Calculations on orthorhombic PtSi (Pnma) with r2SCAN+rVV10 yield a density of 12.39 g/cm³, a cohesive energy of 6.15 eV/atom and a states at Fermi level of 0.221 per eV per atom. In experiments on it, the density is 12.394 g/cm³ (MnP type, X-ray density).

With HSE06+D3, we obtain for Cu<sub>3</sub>TaSe<sub>2</sub>S<sub>2</sub> (Cmm2) a volume of 21 Å³/atom.

With RPBE, we obtain for the (0001) surface of Pd12Au6Sn (R-3) an adsorption energy of H by RPBE of -0.57 eV, an adsorption energy of OH by RPBE of 0.96 eV and an adsorption energy of H less that of OH by RPBE of -1.52 eV.

With r2SCAN meta-GGA, we obtain for the (110) surface of AgAlTe2 (I-42d) an ionization potential of 5.6 eV.

Calculations on spinel Co3Se4 (Fd-3m) with r2SCAN meta-GGA yield a density of 6.58 g/cm³, an energy above competing phases of -21 meV/atom and a cohesive energy of 3.81 eV/atom. In experiments on it, the density is 6.17 g/cm³ (bornhardtite).

With r2SCAN, with HSE06's ε∞, we obtain for Y5Ru2O12 (C2/m) a static dielectric constant of 15.

Calculations on a Zn<sub>i</sub> center in YAl<sub>2</sub>N<sub>3</sub> (Cmc2<sub>1</sub>) with r2SCAN, against HSE06's band edges yield a defect's deepest level, from the nearer band edge of 0.75 eV.

With r2SCAN+U, we obtain for a neutral Va<sub>O</sub> center in CuMg<sub>2</sub>V<sub>2</sub>O<sub>8</sub> (P2<sub>1</sub>/c) (O-rich) a formation energy of 3.5 eV.

Calculations on Sr4Nb5O15 (C2/c) with r2SCAN meta-GGA yield a bulk modulus of 179 GPa.

With DFT (PBEsol), we obtain for AlN a formation energy of -1.5 eV/atom. In experiments on AlN (P63mc), the formation enthalpy is -76.1 kcal/mol (298 K, dissociation pressure).

With HSE06 hybrid DFT, we obtain for MgCdTe2 (P-4m2) a formation energy of -0.8 eV/atom.

Calculations on Ni<sub>3</sub>Cu<sub>7</sub> (R-3m) with r2SCAN meta-GGA yield a density of 9.28 g/cm³, an energy above competing phases of 11 meV/atom, a cohesive energy of 4.10 eV/atom and a states at Fermi level of 0.48 per eV per atom.

With r2SCAN meta-GGA, we obtain for a dilute solid solution of arsenic in TiNb<sub>3</sub>C<sub>4</sub> (Cmmm) a heat of solution of As on C's site of 2.58 eV, a heat of solution of As on C's site at saturation of 3.02 eV and a change of volume by one atom of As on C's site of 12.9 Å³.

Calculations on ZnGaSnSb<sub>3</sub> (Cm) with r2SCAN+rVV10 yield a formation energy of -0.1 eV/atom.

With r2SCAN with the RPA's correction, we obtain for a neutral N vacancy in MgHf4N5 (I4/m) an energy of a vacancy of N with the RPA's correction of 4.12 eV.

With r2SCAN meta-GGA, we obtain for a (001) slab of Ta<sub>2</sub>S (Pbcm) an adsorption energy of H by r2SCAN of -1.05 eV.